DFT results

Calculations on C$_{16}$H$_{22}$Br$_6$F$_2$N$_2$Si (P-1) with DFT (LDA) yield a calculated minimum direct band gap of 2.451 eV.

Calculations on CdMgSSe (R3m) with vdW-DF-C09 yield a calculated minimum direct band gap of 1.310 eV.

Calculations on C$_{18}$H$_{10}$S$_4$ (P-1) with HSE06+D3(BJ) yield a calculated minimum direct band gap of 1.540 eV and a directionally averaged hole effective mass (harmonic mean) of 1.461 m_0.

With DFT-HSE06, we obtain for Rb$_4$O$_8$ICl$_3$ (Imm2) a calculated minimum direct band gap of 3.107 eV.